{"compound": "am-InGaZnO₄", "system": "O atom (bonded to 1 In, 1 Ga and 1 Zn; 3.65 Å from the defect) at an O vacancy (charge 0; the missing O was bonded to 2 In and 2 Zn; nearest metals In at 1.4 Å, Zn at 1.8 Å, In at 2.4 Å, Zn at 2.8 Å and In at 3.8 Å)", "method": "LAK on r²SCAN geometries", "remark": "such values missed their lab check; a learned potential made the glass", "¹⁷O quadrupolar coupling constant C_Q [MHz]": 4.72}